DFT results

La2Ni2Al in Immm
functional: MACE-MPA-0 (machine-learned potential)
softest optical mode frequency at q = 0 (negative if unstable): 62.96 1/cm

Pd5Pb7 in I4mm, tetragonal, constrained to the Pd5Sn7 lattice
functional: HSE03
calculated electronic band gap: 0.00 eV